Calculations on willemite-II trisilicon tetranitride with PET-OMAD-S (machine-learned potential) yield a formation energy of -1.17 eV per atom. Experimentally, Si3N4 (phase not stated) has a formation enthalpy of -787.8 kJ/mol (298.15 K).